Calculated properties

Q: What does r²SCAN give for Sc6GeAs5 (space group C2/m, monoclinic)?
A: The bare plasma frequency ωpl is 3.09 eV, the square root of the mean-square Fermi velocity is 5.88 ×10⁵ m/s, the bulk resistivity × electron mean free path is 31.9 ×10⁻¹⁶ Ω m², the smallest intraband plasma frequency is 3.04 eV, the largest principal plasma frequency is 3.17 eV and the electrical resistivity times electron mean free path (ρ·λ) for transport along the best axis is 30.8 ×10⁻¹⁶ Ω m².